Calculated properties

Within PBE0@PBE, InGa2Al2As5 (010) (Cm) (film 6.2 angstroms in thickness) is found to have a CBM depth below vacuum of 4.20 eV.
Within PBEsol, HfO2 (100) (P42/nmc) (film 12.4 angstroms in thickness) is found to have a CBM depth below vacuum of 1.85 eV. In experiments on HfO2 (phase not stated), the electron affinity is 2.7 eV.